Calculated properties

Formula  Symmetry  System  Method  Calculated electronic band gap [eV]  measured
BiCl₁₂Cs₄Nb  R3̄m  -  HSE06@PBE  1.88  -
B1 MgSe  -  (110) surface, 7.8 Å slab  PBEsol+D3  1.23  bulk MgSe (zinc blende, F-43m): band gap 4.05 eV (300 K)
Cu₂Ti  Cmcm  (001) surface, 6.5 Å slab  r²SCAN  0.00  -
antifluorite Rb₂S  -  (111) surface, 4.5 Å slab  PBE+D4  1.66  -